Calculated properties

Task: estimate the r²SCAN+rVV10 result for the (01-15) surface of Rb2Sn2O3 in R-3m.
Answer: surface energy γ 0.6 J/m2

Q: What does r2SCAN meta-GGA give for the GaNi3La3 (010) surface in Cmcm (no spin)?
A: The surface energy γ is 0.9 J/m2.

Q: What does r²SCAN+rVV10 give for the PdCeAs (11-24) surface in P63/mmc?
A: The surface energy γ is 1.3 J/m2.

Task: estimate the r2SCAN meta-GGA result for the MnHf24Si15 (010) surface in Imm2.
Answer: surface energy γ 2.5 J/m2